Simulation summary

amorphous-phase Ga2O3, O atom (bonded to 3 Ga; 3.10 Å from the defect) at an O vacancy (charge +2; the missing O was bonded to 3 Ga; nearest metals Ga at 2.1 Å, Ga at 2.1 Å, Ga at 2.3 Å, Ga at 2.7 Å and Ga at 3.1 Å) | LAK on r2SCAN geometries (remark: such values missed their lab check; a learned potential made the glass) | ¹⁷O quadrupole coupling constant (C_Q): 3.73 MHz
Ag in No. 225, free-standing (111) nanofilm (thickness 4.98 nm), 21 atomic layers | r2SCAN | N(EF): 0.265 states/(eV atom)
the reaction Si2H6* → SiH3SiH2* + H* on Si-terminated C54-TiSi2(111) precovered with 8.8 Br per nm², 1.36 nm² cell | rev-vdW-DF2 (remark: this method missed its lab check on clean surfaces' barriers; the layer has a lower arrangement that the search missed; the surface itself rearranges; the search may have missed a lower arrangement of the layer; may include a further rebuilding of the surface; the layer is metastable; it binds differently on the clean surface) | ΔEa,app (covered − clean), with gas-phase reference states: 1.62 eV
aqueous reaction of the OH⁻ ion with Zr(OH)3-NHZr(OH)3 (a model cluster for the oxidised surface of zirconium nitride) that breaks the Zr–N bond, 3 further explicit waters, etchant at 1 mol/L, hydrolysis | PBE0-D3(BJ)/SMD//B3LYP-D4 (remark: this method missed its lab check; includes the metal's uptake of water; the metal may hold too few waters; forms with a further bridge, which can be much lower, were left out) | ΔGRC relative to isolated reactants (T = 25 °C): -132.6 kJ mol⁻¹ | ΔG of the product complex vs. separated reactants (25 °C): -167.4 kJ mol⁻¹
hydroxylated (101) surface of α-cristobalite SiO2, 4.9 OH nm⁻², all single silanols, reaction Si-O-H* + HfCl4 → Si-O-HfCl3* + HCl (next cycle's ligand exchange; following O-H* + SiCl4 → O-SiCl3* + HCl and then O-SiCl3* + H2O → O-SiCl2(OH)* + HCl and then O-SiCl2(OH)* + H2O → O-SiCl(OH)2* + HCl and then O-SiCl(OH)2* + H2O → O-Si(OH)3* + HCl; the grafted Si is bonded to one O of the surface), 1.63 nm² cell | transition-state theory on ωB97M-V//r2SCAN+rVV10 (remark: r2SCAN+rVV10 missed its lab check on barriers) | log k (base 10, s⁻¹) referenced to the adsorbed state, T = 100 °C: 0.9 | log k (base 10, s⁻¹) referenced to the adsorbed state, T = 200 °C: 3.5 | log k (base 10, s⁻¹) referenced to the adsorbed state, T = 300 °C: 5.1 | log k (base 10, s⁻¹) referenced to the adsorbed state, T = 400 °C: 6.3
single antimony atom substituted into the molybdenum lattice 2.1 Å beneath the (110) face | RPBE on rescaled rev-vdW-DF2 geometries (remark: the same calculation in rev-vdW-DF2 missed its lab check on pure metals) | ΔE_sub (Sb from SbH3(g) − 3/2 H2(g), Mo to Mo(s)): 0.10 eV | segregation energy relative to the equivalent site 4.4 Å below the surface (negative if this site is favored): 0.26 eV
surface reaction Si3H8* + Br* → SiH3SiH2SiH2* + HBr* on the Si-terminated Mo5Si3(110) surface | harmonic transition-state theory on optB88-vdW//rev-vdW-DF2 (remark: the same calculation in rev-vdW-DF2 missed its lab check on barriers; a bond is so stretched that an adsorbate may be little more than its pieces; only an estimate, as no saddle converged; a reactant or product has no intact minimum) | log10 of the reverse rate constant in s⁻¹ at 300 °C, per site at unit coverages: 13.1
Mo3Si (210) in No. 223, outer planes as cut: Mo4Si/Mo/Si/Mo at depths of 0.0/0.5/1.1/1.6 Å | rev-vdW-DF2 (remark: not checked against measurements) | E_surf (at mid-range chemical potentials): 3.2 J m-2 | E_surf (Si-poor limit): 3.2 J m-2 | E_surf (Si-rich limit): 3.2 J m-2
CCHCCHO + O → CCHCCO + OH reaction with all species adsorbed on Ru(10-15) | optB88-vdW//rev-vdW-DF2 (remark: not checked against measurements) | reaction energy with each species adsorbed separately: 0.54 eV
aqueous Si-N bond scission in Si(NHSiH3)2F-NHSiH3 (a cluster representing silicon nitride) by HF in the presence of H3O⁺, 3 further explicit waters, etchant at 1 mol/L, its parts already together, an alternative to the lowest path found, associative path | ωB97M-V/SMD//B3LYP-D4 (remark: this method missed its lab check; ωB97M-V's Si-N barriers are far below those from measured etch rates) | maximum Gibbs energy rise from the reactants or any minimum to a later transition state at 25 °C: 38.4 kJ mol⁻¹
N(CH3)2* → CH3NCH2* + H* on Cu(111) | harmonic transition-state theory on rev-vdW-DF2 (remark: this method missed its lab check on barriers) | log10(kf/s⁻¹) at 200 °C: 4.4 | log10(kf/s⁻¹) at 300 °C: 6.0 | log10(kf/s⁻¹) at 400 °C: 7.2 | log10 of the reverse rate constant in s⁻¹ at 300 °C, per site at unit coverages: 5.7
thermal ALD of Rh on Rh(111) from Rh(cod)Cp, then CH3OH, doses: 10 Pa for 2 s then 100 Pa for 10 s, with 5 s purges, cod: 1,5-cyclooctadiene | a mean-field microkinetic model on rev-vdW-DF2 (worse than guessing on published processes) (remark: this model missed its lab check; the model has no sink for the precursor's carbon, so any that stays limits growth; no growth of Rh, with solid C favoured; that may be false, as this functional puts deposition too far uphill) | net areal density of Rh atoms added per cycle at 100 °C: 0.00 atoms/nm² | net areal density of Rh atoms added per cycle at 200 °C: 0.00 atoms/nm² | net areal density of Rh atoms added per cycle at 300 °C: 0.00 atoms/nm² | net areal density of Rh atoms added per cycle at 400 °C: 0.00 atoms/nm²